Simulation summary

[r2SCAN with semicore states] non-crystalline InGaZnO4, O atom (bonded to 2 In and 1 Zn at 1.95 to 2.12 Å), defect-free, quenched sample 2 (remark: such values missed their lab check; a learned potential made the glass): quadrupole coupling C_Q of ¹⁷O = 4.65 MHz
[ωB97X-D3(BJ)] gaseous WBr5⁻, triplet, anion of: tungsten pentabromide: shortest W-Br distance (center to ligand) = 2.420 Å, longest W-Br distance (center to ligand) = 2.526 Å, smallest Br-W-Br angle = 90 degrees, largest Br-W-Br angle = 180 degrees
[ωB97M-V//ωB97X-D3(BJ)] gaseous Ti(NH2)(NMe2), name: amido(dimethylamido)titanium (remark: not checked against measurements; a structure keeps a stray imaginary mode; spin-contaminated): vertical electron affinity = 0.27 eV
[CCSD(T)//ωB97X-D3(BJ)] gaseous Ph, name: phenyl radical: adiabatic ionization energy = 8.23 eV, adiabatic electron affinity = 1.12 eV
[PBEsol ΔSCF on r2SCAN geometries] 4H-SiC, H_i–O_C pair, 4H polytype, charge +1, on the C site with 4 Si at 1.88 to 1.90 Å, atom: C with 4 Si at 1.88 to 1.93 Å, 3.1 Å from the defect (remark: such values missed their lab check): core-level C 1s binding-energy shift (relative to the same site in the perfect crystal) = 0.65 eV, core-level C 1s binding-energy shift (relative to the mean over C's sites in the perfect crystal) = 0.63 eV
[r2SCAN+rVV10] substitutional defect Co_Te in an unsupported 2H-MoTe2 sheet one monolayer thick (remark: such values missed their lab check): transition level above valence band (+1/0) = 0.09 eV, transition level below conduction band (+1/0) = 1.08 eV, transition level relative to the vacuum level (+1/0) = -4.98 eV, transition level above valence band (0/-1) = 0.94 eV, transition level below conduction band (0/-1) = 0.23 eV, transition level relative to the vacuum level (0/-1) = -4.13 eV
[scalar-relativistic CCSD(T)] isolated neutral Mn–Re diatomic system, lowest electronic state found, relative to the separate atoms (remark: not checked against measurements; lacks spin-orbit coupling, which matters here): interaction energy (1.1 Å apart) = 76.84 eV, interaction energy (1.2 Å apart) = 44.80 eV, interaction energy (1.3 Å apart) = 25.74 eV, interaction energy (1.4 Å apart) = 14.49 eV, interaction energy (1.5 Å apart) = 8.242 eV, interaction energy (1.8 Å apart) = 2.123 eV
[PBEsol ΔSCF on HSE06 geometries] SiO2 on the (0001) and (000-1) surfaces of 4H-SiC, Si atom (bonded to 1 H at 1.46 Å and 3 O at 1.61 to 1.66 Å; 4.6 Å into the amorphous SiO2 from the interface at the Si face (0001) of 4H-SiC) in a stack (remark: atoms' shifts narrowly missed their lab check; one small model of the interface; the frozen core made Si's shifts 12% too large in test molecules; includes this model's interface dipole): core-level Si 2p binding-energy shift (relative to the mean line inside the 4H-SiC) = 1.69 eV, initial-state part of the Si 2p shift (relative to the mean line inside the 4H-SiC) = 0.18 eV, final-state (screening) part of the Si 2p shift (relative to the mean line inside the 4H-SiC) = 1.51 eV
[r2SCAN+rVV10] bare Ir(111), surface Ir atom (bonded to H and 9 Ir; level with the adsorbate-free surface's top heavy atom; one of 4 alike) beside reacted H2S (split into S (on Ir) and 2 × H (on Ir)), coverage 0.98 per nm² (remark: other products may be lower): bond length Ir-H = 1.91 Å, shortest bond length Ir-Ir = 2.66 Å, longest bond length Ir-Ir = 2.77 Å
[a mean-field microkinetic model on r2SCAN+rVV10//rev-vdW-DF2 (worse than guessing on published processes)] thermally activated ALD of PtSi using Pt(CH2CHCH2)2/SiH2Cl2 cycles on PtSi(011) terminated by silicon (cell edges b < a < c), doses: 10 Pa for 2 s then 100 Pa for 10 s, with 5 s purges (remark: this model missed its lab check; growth from the precursor alone may be false; the model has no sink for the precursor's carbon, so any that stays limits growth; saturation is unsure, as dense layers rebuild the surface; no growth of PtSi, with solid C favoured; that may be false, as this functional puts deposition too far uphill): net Pt growth per cycle (100 °C) = 0.00 atoms/nm², net Si growth per cycle (100 °C) = 0.00 atoms/nm², net Pt growth per cycle (200 °C) = 0.00 atoms/nm², net Si growth per cycle (200 °C) = 0.00 atoms/nm²
[r²SCAN] Ag substituted at the W position in non-crystalline W2C, mean over sites (remark: a learned potential made the glass): Bader charge of Ag = -0.12 e, Bader volume of Ag = 15.6 Å³, magnetic moment of Ag = 0.0 μB, distance from Ag to its nearest atom = 2.34 Å
[HSE] polar orthorhombic (Pca21) Hf0.5Zr0.5O2 with Al on 18.8% of the cation sites and compensating vacancies on 4.69% of the O sites, stress-free, one quasi-random Hf13Zr13Al6O61 cell, single domain, axis 1 the long one and 3 along the polarization as counted from fluorite (remark: not checked against measurements): piezoelectric constant d33 = -6.9 pm/V, piezoelectric constant d31 = -6.1 pm/V, piezoelectric constant d32 = -2.7 pm/V, piezoelectric constant d15 = -2.9 pm/V, piezoelectric constant d24 = 7.0 pm/V, piezoelectric constant d33,f of a clamped film (along c) = -8.38 pm/V
[r²SCAN] Pca2₁ ZrO2 with 6.25% Pb on cation sites, compensated by vacancies on 3.12% of O sites, stress-free, one quasi-random Zr30Pb2O62 cell, single domain, axis 1 the long one and 3 along the polarization as counted from fluorite (remark: not checked against measurements): piezoelectric constant d33 = -1.2 pm/V, piezoelectric constant d31 = -4.1 pm/V, piezoelectric constant d32 = -4.3 pm/V, piezoelectric constant d15 = -4.1 pm/V, piezoelectric constant d24 = 8.2 pm/V, piezoelectric constant d33,f of a clamped film (along c) = -3.76 pm/V
[r2SCAN+rVV10] bare W(110) surface, reaction HfI4 → HfI3* + I* at a full inhibitor layer of (dimethylamino)trimethylsilane (bound by SiMe3(NMe2) → SiC5H14N* + ½ H2; 2.0 per nm²), 1.48 nm² cell (remark: the inhibitors move aside, over an unknown barrier): Bader charge of the reacting Hf atom at the transition state = 1.47 e, Bader charge of the reacting I atom at the transition state = -0.46 e
[PW6B95-D3(BJ)//ωB97X-D3(BJ)] homogeneous gas reaction MoO2Cl2 + Si2H6 → MoO(SiH3O)(SiH3)Cl2 (addition route) (remark: not checked against measurements): reaction enthalpy at 298 K = -62.5 kJ/mol
[ωB97X-D3(BJ)] TS of the silylation AlCl3(g) + SiH2Cl2(g) → Al(SiHCl2)Cl2(g) + HCl(g), singlet path: H-Cl distance (forming bond) = 1.47 Å, H-Cl Mayer bond order (forming bond) = 0.53
[rev-vdW-DF2] surface reaction HCN_ads → CN_ads + H_ads on single-crystal Ru(10-11): C-H distance in the transition state (breaking bond) = 1.44 Å, magnitude of the transition state's imaginary frequency (rigid slab) = 725 cm-1, net Bader charge on the adsorbate in the transition state = -0.84 e, zero-point correction to the forward barrier = -0.13 eV
[scalar-relativistic Hartree-Fock] isolated neutral Se–Os diatomic system, lowest electronic state found, head-on collision, by centre-of-mass energy (remark: not checked against measurements): distance of closest approach (at 300 eV) = 0.919 Å, distance of closest approach (at 1000 eV) = 0.679 Å, distance of closest approach (at 3000 eV) = 0.503 Å
[RPBE on rescaled r2SCAN geometries] tetragonal WSi2 (I4/mmm), free-standing (110) nanofilm (thickness 0.45 nm), 2 atomic layers: density of states at the Fermi level = 0.928 states/(eV atom)
[r2SCAN ΔSCF on r2SCAN+rVV10 geometries] clean β-Ga2O3(010) surface, surface O atom (bonded to 4 Ga; 1.6 Å below the adsorbate-free surface's top heavy atom) beside reacted EtSH (split into C2H5S (on Ga) and H (on O)), coverage 0.73 per nm² (remark: its lab check passed, but had no case like this; the surface is metastable, as it has a lower form; other products may be lower): core-level O 1s binding energy (from the vacuum level of the adsorbate-free surface, calibrated to one measured line) = 536.83 eV, core-level O 1s binding-energy shift (relative to the substrate's own line) = 0.49 eV, initial-state part of the O 1s shift (relative to the substrate's own line) = 0.78 eV, final-state (screening) part of the O 1s shift (relative to the substrate's own line) = -0.29 eV
[r²SCAN] Si, migration of the Ga_Si–V_Si pair, path: the lowest for long-range travel, charge 0: migration barrier = 1.34 eV
[RPBE//rev-vdW-DF2] orthorhombic Pd9Si2 (Pnma) (remark: counts from a falsely ferromagnetic state of an element): harmonic enthalpy of formation at 298 K = -0.443 eV/atom
[ωB97X-D3(BJ)] gas-phase ligand exchange Mo(N(CH3)2)4 + BH3 → MoH(N(CH3)2)3 + BH2N(CH3)2: reaction entropy at 298 K and 1 bar = 52.8 J/(mol K), zero-point contribution to the reaction enthalpy = 5.4 kJ/mol
[DD-r2SCAN] baddeleyite-type HfO2, Ti_Hf, net spin 0 μB at charge 0 and 1 μB at charge -1 (remark: the host also self-traps holes; such values missed their lab check): vertical emission energy if radiative (hole capture at charge -1) = 3.00 eV, vertical photoionization energy (hole release from charge 0) = 5.13 eV